r2SCAN predicts that an O vacancy with added F near the interface of monoclinic HfO₂(001) on amorphous SiO₂ (interface 1, 1.5 Å deep in the monoclinic HfO₂) (remark: one site in one model; a lower state of another sort isn't counted; not checked against measurements) has a passivation reaction energy (negative if exothermic) exchanging atoms with F2 molecules (Fermi level at mid-gap of monoclinic HfO2) of -6.37 eV and a passivation reaction energy (negative if exothermic) from HF, releasing 1/2 H2 (Fermi level at mid-gap of monoclinic HfO2) of -3.56 eV.